Calculated properties

Crystal; System; Method; Remark; Transition-state energy (relative to the separated reactants) [eV]; Reverse barrier (from an intermediate) [eV]
hydroxylated α-cristobalite SiO2(101) with 4.9 single silanols per nm²; "reaction O-Co(C5H5)* + iPrOH → O-Co(OiPr)* + CpH (co-reactant's ligand exchange; following O-H* + CoCp2 → O-Co(C5H5)* + CpH; the grafted Co is bonded to one O and one OH of the surface), lateral cell area of 1.63 nm²"; rev-vdW-DF2//r2SCAN+rVV10; "r2SCAN+rVV10 missed its lab check on barriers; a second program differs on some of this step's energies; the reference surface isn't in its lowest form; the reference surface relaxed to a lower form"; 0.16; 0.72